Computed values

Formula	Symmetry	Theory	Remark	Formation energy [eV per atom]
Ge$_{3}$C$_{2}$	Cm, no. 8	GGA-PBE	doubtful: it includes the strain energy of another functional's geometry	0.66